DFT results

InGaZnO4 (amorphous, quench rate = 3 K/ps), O atom (bonded to 1 In and 2 Ga; 3.50 Å from the defect) at an O vacancy holding two H (charge 0; as two H on metals; the missing O was bonded to 1 In, 1 Ga and 2 Zn; nearest metals Ga at 1.9 Å, Zn at 2.2 Å, In at 2.4 Å, Zn at 2.5 Å and Ga at 3.5 Å) | LAK on r2SCAN geometries (remark: such values missed their lab check; a learned potential made the glass) | quadrupole coupling C_Q of ¹⁷O 3.98 MHz